{"compound": "clean In2O3(111), bixbyite (D5_3) structure", "system": "reaction In(acac)2* + Hacac(g) → In(acac)3* + H* (on O) at a top In atom (originally bonded to 5 O), 1.78 nm² slab cell", "method": "ωB97M-V//r²SCAN+rVV10", "remark": "not checked against measurements; a state may be metastable; crowded by its periodic images", "reaction energy for uptake of the ligand [eV]": -1.21}
{"compound": "LiF (100)", "system": "reaction Li* + CO(g) → Li(CO)* at a top Li atom (originally bonded to 5 F), 1.18 nm² slab cell", "method": "rev-vdW-DF2//r²SCAN+rVV10", "remark": "not checked against measurements", "reaction energy for uptake of the ligand [eV]": -0.12}